* (101)-oriented alpha-cristobalite SiO₂ with a silanol number of 4.9 OH/nm2 (all single silanols), reaction O-Al(iBu)2* + H2O → O-Al(iBu)(OH)* + isobutane (co-reactant's ligand exchange; following O-H* + Al(iBu)3 → O-Al(iBu)2* + isobutane; the grafted Al is bonded to one O and one OH of the surface), cell area 1.63 nm²: r²SCAN+rVV10 d_Al–O (newly formed bond, final state) 1.70 Å, d_H–O (newly formed bond, final state) 0.99 Å